DFT results

Calculations on a freestanding sheet of WMoTe₃S with DFT-PBEsol (remark: doubtful: it includes the strain energy of another functional's geometry) yield an E_mix (reference: WMoS₄ and WMoTe₄ sheets of the same type) of 21.46 meV atom⁻¹.
Calculations on a freestanding sheet of WMoTe₂S₂ with hybrid DFT (HSE06) (remark: doubtful: it includes the strain energy of another functional's geometry) yield an E_mix (reference: WMoS₄ and WMoTe₄ sheets of the same type) of 14.43 meV atom⁻¹.